DFT results

1. Hf₂Pd₂Au (space group No. 63), (0 0 1)-oriented surface, d_slab = 9.7 Å: PBEsol surface energy σ 1.70 J/m²
2. fluorite CaF₂, O_{F}, doped with 6.25% oxygen: HSE06 calculated largest eigenvalue gap in the neighborhood of the Fermi level 4.381 eV, calculated E_gap (HOMO-LUMO) 3.496 eV, M_tot per cell 1 μB, max. atomic spin moment m_s 0.894 μB; vs experiment: undoped CaF2 (Fm-3m): band gap = 11.6 eV (band edge from absorption shoulder above the 11.2 eV exciton peak, VUV optical spectroscopy)
3. AgZnPS₄ (space group No. 82), (1 0 0)-oriented surface, d_slab = 5.7 Å: HSE06 ionization energy 6.80 eV
4. Pb2Sn2HgS5 (space group Cm), (010) surface, 8.3 Å film: PET-OMAD-S (machine-learned potential) surface energy σ 0.27 J/m²
5. Al3PAsSb (space group P3m1), neutral As vacancy (site 2 of 2), 48-atom cell, from the pure elements: r²SCAN (remark: doubtful) defect formation enthalpy ΔH_f 4.17 eV
6. BaNiSi (space group No. 129), (1 0 0)-oriented surface, d_slab = 10.0 Å: PBEsol WF 2.75 eV
7. In₂GaPAs₂ (space group No. 6), Sn_{As} (site 4 of 4), 1-in-8 replacement: LDA (remark: doubtful) M_tot per cell 0.165 μB, max. atomic spin moment m_s 0.052 μB
8. AgIn₃Sn₂S₈ (space group No. 160), Te_{S} (next to 1 Ag, 2 In and 1 Sn), 1-in-16 replacement: r²SCAN a-axis length 8.006 Å, lattice parameter c 18.58 Å, average distance from the dopant site to its 4 nearest neighbors 2.879 Å, relative variation of the volume per atom 2.520 %